{"compound": "monoclinic ZrO2", "system": "complex of an Al-for-Zr substitution and a N-for-O substitution, charge +3, spin 1/2, on the O site with 3 Zr at a mean 2.09 Å, about C1 symmetry, nucleus: Zr with 6 O at 2.01 to 2.28 Å and 1 N at 2.86 Å, 2.86 Å from the atom with the most spin", "method": "r²SCAN on HSE06 geometries", "remark": "the isotropic part lacks core polarization; in a test radical the isotropic part was over 25% off the all-electron value", "⁹¹Zr dipolar hyperfine term T (A∥ = a_iso + 2T) [MHz]": -1.97}
{"compound": "HfZrO4", "space_group": "Pc", "system": "Pt on Hf's site, polar orthorhombic phase, Hf and Zr in alternate (001) planes, charge -3, spin 1/2, about C1 symmetry, nucleus: Zr with 7 O at 2.02 to 2.33 Å and 1 Pt at 2.77 Å, 2.77 Å from the atom with the most spin", "method": "PBEsol on HSE06 geometries", "remark": "hardly checked against measurements for such a metal; this charge is never the stable one; the isotropic part lacks core polarization", "⁹¹Zr dipolar hyperfine term T (A∥ = a_iso + 2T) [MHz]": -1.01}